Calculated properties

Compound; Space group; System; Theory; Remark; Result
Fr3As(0001) surface; P6_3/mmc; 22.7 Å thick; HSE06; -; DOS near EF (about ±0.2 eV) 0.544 states/eV per atom
Hg2Cd3MgS6; Cm; gold substituting for mercury (site 1 of 2), 1 of 6 replaced; PBEsol; -; energy of substitution 1.41 eV
Mo2As3; C2/m; -; r²SCAN-L; doubtful: it includes the strain energy of another functional's geometry; enthalpy of formation -0.26 eV per atom
SrOs2O6; P-31m; (11-20) surface, 10.6 Å film; r2SCAN; doubtful: the cells may differ in a second way, such as a distortion that only some of them made, so their differences needn't come from the stated change; surface energy 0.71 J/m2
HgTi2Cl4; C2/m; bromine substituting for chlorine (site 2 of 2), 12.5% Br doping; r²SCAN+rVV10; doubtful: the cells may differ in a second way, such as a distortion that only some of them made, so their differences needn't come from the stated change; "calculated largest energy gap near the Fermi level 0.297 eV; calculated highest occupied to lowest unoccupied eigenvalue gap 0.297 eV"
Zn3Mo2O9; P21/m; Fe substituting for Mo (site 2 of 2), 1 in 4; GW (G₀W₀@r²SCAN); -; "calculated largest energy gap near the Fermi level 3.351 eV; calculated highest occupied to lowest unoccupied eigenvalue gap 3.351 eV"
In3Ga2As2Sb3; R3m; (11-20) surface, 6.6 Å film; PBEsol; -; calculated energy band gap 0.15 eV
PdRh2La2(101) surface; P4/mbm; 12.0 Å thick; rev-vdW-DF2; doubtful: it includes the strain energy of another functional's geometry; surface energy 1.28 J/m2